First-principles data

crystal, symmetry, system, functional, remark, result
GdC2 (gadolinium dicarbide), I4/mmm, "(110) surface, t_film = 5.2 Å", DFT-PBEsol, not the ground state, mean density of states in a window of roughly ±0.2 eV centred on E_F 0.374 states/eV per atom; spin polarisation in the vicinity of the Fermi level -22.11 %; max. atomic spin moment m_s 6.736 μ_B
InTiAs2 (11-20), P3m1, t_film = 8.4 Å, DFT-PBE, -, mean nearest-neighbor separation 2.577 Å; z_max − z_min of the slab's atomic positions 6.473 Å; minimum nearest-neighbour distance 2.490 Å